Computed values

formula & theory & remark & result \\
\hline
CaWO4(001) (I4_1/a)/Zr3GeO8(001) (I-42m) & r2SCAN+rVV10 with HSE06 band edges & - & barrier height for holes going from CaWO4 to Zr3GeO8 -0.155 eV; barrier height for electrons going from Zr3GeO8 to CaWO4 -0.290 eV \\
AgLaOS(001) (P4/nmm)/Si3N4(10-10) (P31c) & r2SCAN+rVV10 with HSE06 band edges & - & barrier height for holes going from AgLaOS to Si3N4 0.593 eV; barrier height for electrons going from Si3N4 to AgLaOS -3.16 eV \\
CaWO4(001) (I4_1/a)/Cu2ZnSnS4(100) (I-4) & r2SCAN+rVV10 with HSE06 band edges & - & barrier height for holes going from CaWO4 to Cu2ZnSnS4 -2.84 eV; barrier height for electrons going from Cu2ZnSnS4 to CaWO4 1.41 eV \\
Pm-3m TlBr(110) on C2/c LaNbO4(010) & r2SCAN+rVV10 with HSE06 band edges & - & barrier height for holes going from TlBr to LaNbO4 1.93 eV; barrier height for electrons going from LaNbO4 to TlBr -1.48 eV \\
CaCO3(10-14) (R-3c)/SiO2(10-10) (P3_221) & r2SCAN+rVV10 with HSE06 band edges & - & barrier height for holes going from CaCO3 to SiO2 0.793 eV; barrier height for electrons going from SiO2 to CaCO3 0.0616 eV \\
P21/m Bi2In4S9(101) on Fd-3m Si(111), fit 3 & r2SCAN+rVV10 with HSE06 band edges & - & barrier height for holes going from Bi2In4S9 to Si -1.56 eV; barrier height for electrons going from Si to Bi2In4S9 -0.375 eV \\
Pnnm OsSb2(010) on Pn-3m Cu2O(110) & r2SCAN+rVV10 with HSE06 band edges & - & barrier height for holes going from OsSb2 to Cu2O 0.256 eV; barrier height for electrons going from Cu2O to OsSb2 -0.811 eV \\
LaYO3(100) (Pnma)/Sr3P4(100) (Fdd2) & r2SCAN+rVV10 with HSE06 band edges & - & barrier height for holes going from LaYO3 to Sr3P4 -3.31 eV; barrier height for electrons going from Sr3P4 to LaYO3 1.55 eV \\
ZnS(110) (F-43m)/AlSb(110) (F-43m) & r2SCAN+rVV10 with HSE06 band edges & - & barrier height for holes going from ZnS to AlSb -1.50 eV; barrier height for electrons going from AlSb to ZnS 0.350 eV \\
Mg2Sn(110) (Fm-3m)/Ag2SiO3(010) (P2_12_12_1), fit 2 & r2SCAN+rVV10 with HSE06 band edges & - & barrier height for holes going from Mg2Sn to Ag2SiO3 1.89 eV; barrier height for electrons going from Ag2SiO3 to Mg2Sn -0.0872 eV \\
LaLuO3(001) (Pnma)/CaCl2(010) (Pnnm) & r2SCAN+rVV10 with HSE06 band edges & - & barrier height for holes going from LaLuO3 to CaCl2 0.672 eV; barrier height for electrons going from CaCl2 to LaLuO3 0.183 eV \\
R-3m GaGeTe(0001) on F-43m GaAs(111)B & r2SCAN+rVV10 with HSE06 band edges & - & barrier height for holes going from GaGeTe to GaAs -0.557 eV; barrier height for electrons going from GaAs to GaGeTe -1.06 eV \\
NaMgF3(001) (Pnma)/MgF2(100) (P4_2/mnm) & r2SCAN+rVV10 with HSE06 band edges & - & barrier height for holes going from NaMgF3 to MgF2 -0.0811 eV; barrier height for electrons going from MgF2 to NaMgF3 -0.103 eV \\
Sr4P2O(110) (I4/mmm)/Nd2O3(0001) (P-3m1) & r2SCAN+rVV10 with HSE06 band edges & 4f levels left out & barrier height for holes going from Sr4P2O to Nd2O3 3.22 eV; barrier height for electrons going from Nd2O3 to Sr4P2O -0.148 eV \\
Cmc21 SrBi2Ta2O9(100) on P-43m Cu3TaSe4(100) & r2SCAN+rVV10 with HSE06 band edges & - & barrier height for holes going from SrBi2Ta2O9 to Cu3TaSe4 -1.55 eV; barrier height for electrons going from Cu3TaSe4 to SrBi2Ta2O9 -0.208 eV \\
RbH(100) (Fm-3m)/SrS(100) (Fm-3m), fit 2 & r2SCAN+rVV10 with HSE06 band edges & - & barrier height for holes going from RbH to SrS -0.872 eV; barrier height for electrons going from SrS to RbH -0.387 eV \\